DFT results

DD-r²SCANH run on spinel magnesium orthogermanate finished: calculated electronic band gap = 6.9 eV; vs expt.: Mg2GeO4 (spinel, Fd-3m): optical gap = 5.1 eV (film, spectroscopic ellipsometry)
HSE06 hybrid DFT run on barium titanium oxide (No. 12), (001) face, 6.0 Å thick film finished: calculated electronic band gap = 4.8 eV; vs expt.: bulk BaTiO3 (perovskite, P4mm): band gap = 3.3 eV (approximate)
HSE06 hybrid DFT run on Ti4In (Immm), (010) surface, 5.8 Å film finished: calculated electronic band gap = 0.0 eV
HSE06 hybrid DFT run on Zr2NbIn (P4/mmm), (110) surface, 5.0 Å film finished: calculated electronic band gap = 0.0 eV
DSH run on SnHf2GeO8 (No. 119) finished: calculated electronic band gap = 6.2 eV
r2SCAN meta-GGA run on ZnCdS2 (No. 122) finished: calculated electronic band gap = 2.0 eV
HSE12s run on Au4Ta (No. 139) finished: calculated electronic band gap = 0.0 eV
HSE06 hybrid DFT run on BaCdS2 (Pnma), (001) surface, 20.7 Å film finished: calculated electronic band gap = 2.5 eV
DFT (PBEsol) run on CuAu3Hf2, (110)-oriented film, approx. thickness 7 Å, Pd instead of the outermost Au finished: calculated electronic band gap = 0.0 eV
DFT (PBEsol) run on Ag2GeSSe2 (No. 36), (100) face, 12.1 Å thick film finished: calculated electronic band gap = 0.7 eV
HSE06 hybrid DFT run on Zr2N2O (No. 12), (010) face, 8.5 Å thick film finished: calculated electronic band gap = 2.5 eV
HSE03 run on AlAg4Au (No. 65), (010) face, 12.5 Å thick film finished: calculated electronic band gap = 0.0 eV
DFT (PBEsol) run on SnTi2 (No. 194), (10-10) face, 4.1 Å thick film finished: calculated electronic band gap = 0.0 eV
HSE06 hybrid DFT run on GaCrSe3 (No. 11) finished: calculated electronic band gap = 1.4 eV
HSE06 hybrid DFT run on Zr6C2O (No. 58), (010) face, 5.6 Å thick film finished: calculated electronic band gap = 0.0 eV
DFT (PBEsol) run on Si3Ge2C3 (No. 5) finished: calculated electronic band gap = 0.2 eV
HSE06 hybrid DFT run on Al3Sc2La, (110)-oriented film, approximately 12 Å thick, indexed in the unit cell of the ordered structure finished: calculated electronic band gap = 0.0 eV
MS-PBEl run on RhW (No. 123) finished: calculated electronic band gap = 0.0 eV; vs expt.: RhW (phase not stated): band gap = 0 eV (a metal, no gap)
HSE06 hybrid DFT run on Cu2Ba2SO3 (No. 69) finished: calculated electronic band gap = 0.0 eV
HSE06 hybrid DFT run on HgCdMgS3 (No. 44), (010) face, 8.2 Å thick film finished: calculated electronic band gap = 2.4 eV
r²SCAN+rVV10 run on Fe2PtPdNi2 (P4/mmm) finished: calculated electronic band gap = 0.0 eV
HSE06 hybrid DFT run on RuWGe2 (No. 225), (110) face, 6.5 Å thick film finished: calculated electronic band gap = 0.0 eV
optB88-vdW run on Ga2PdLaSi (No. 44), (010) face, 12.6 Å thick film finished: calculated electronic band gap = 0.0 eV
r²SCAN+D3(BJ)-ATM run on LaSeO3F (No. 2), (010) face, 13.4 Å thick film finished: calculated electronic band gap = 4.4 eV
DFT-LDA run on GaAl3Sb2As2 (No. 38) finished: calculated electronic band gap = 0.4 eV
GAM run on W4SnS10 (Cm), sheet, 2 layers (remark: doubtful: the gap is so narrow that the bands may be crossed or inverted) finished: calculated electronic band gap = 0.1 eV
HSEsol run on Ag2RbCl3 (No. 71), (100) face, 8.5 Å thick film finished: calculated electronic band gap = 3.1 eV
B3PW91 run on ScLu3H4O4Se4 (No. 8) finished: calculated electronic band gap = 3.3 eV
HSE06 hybrid DFT run on TlKCl4 (No. 88), (101) face, 12.6 Å thick film finished: calculated electronic band gap = 4.0 eV
TM run on BaAu3Si (I4mm), (100) surface, 9.3 Å film finished: calculated electronic band gap = 0.0 eV
HSE12s run on CaLi2I4 (No. 12), (110) face, 8.6 Å thick film finished: calculated electronic band gap = 4.9 eV
GW (G₀W₀@HSE06) run on Sr3CaAu2P2 (Cm) finished: calculated electronic band gap = 1.2 eV